Simulation summary

LiPd₄In [F4̄3m] by PET-MAD-S 1.6 (machine-learned potential) -> bulk modulus 115 GPa
NaCdInS3 [Cm] by PET-OMat-S (machine-learned potential) -> bulk modulus 38 GPa